Calculated properties

Within r²SCAN, Zr2AuAl3 (R-3m) is found to have a formation energy of -0.69 eV/atom.
Within rVV10+SOC, intermetallic CuAl (P4/mmm) is found to have a density of states within about 0.2 eV of the Fermi level of 0.283 states/eV per atom and a mean Fermi velocity of 10.07 10⁵ m/s.
AlCaSiN3 (P2_1) was studied in PBEsol (remark: without LO-TO splitting), where its highest zone-center phonon frequency equals 893 cm-1.
Within PBEsol, Pt2SiGe3 (Pm) is found to have a volume of 17.0 Å³/atom.
silver gold oxide (Ag3Au3O4) (R-3m) was studied in PBEsol, where its volume equals 16.0 Å³/atom.
Within PET-OMat-S (machine-learned potential), TiPt6Si4 (P-6m2) is found to have a lowest optical phonon at the zone centre (negative if imaginary) of 43.57 cm⁻¹.
Within PET-MAD-S 1.6 (machine-learned potential), Zn2CdMgBa2Se6 (C2/m) (-0.8% biaxial strain in the (010) plane) is found to have an energy relative to the unstrained cell of 0.801 meV/atom and a mean in-plane stress, positive in tension of -0.607 GPa.
Within SG4, zinc titanium nitride (ZnTiN2) (I-42d) (+3% biaxial strain in the (001) plane) is found to have an energy relative to the unstrained cell of 9.589 meV/atom and a mean in-plane stress, positive in tension of 4.293 GPa.
Within SCAN, intermetallic WRu4Al3 (Pmmm) is found to have a density of states within about 0.2 eV of the Fermi level of 0.381 states/eV per atom.
Within PET-OMat-S (machine-learned potential), Ta4AsP3 (Cm) is found to have a formation energy of -0.82 eV/atom.
calcium magnesium selenide (CaMg2Se3) (Immm) was studied in r²SCAN (remark: doubtful), where its mean electron effective mass equals 0.46 m_e.
Within LC-ωPBE, PdCs2Br3Cl (Amm2) (remark: without LO-TO splitting) is found to have a highest zone-center phonon frequency of 313 cm-1.